Simulation summary

1. S5 Ta1 V1 (Pm, monoclinic), under 1.5 GPa pressure: DFT-PBE near-Fermi-level density of states (DOS, window half-width ≈ 0.2 eV) 0.437 states/eV per atom
2. cadmium oxide (P4/nmm, tetragonal): r2SCAN+rVV10 (remark: doubtful) near-Fermi-level density of states (DOS, window half-width ≈ 0.2 eV) 0.104 states/eV per atom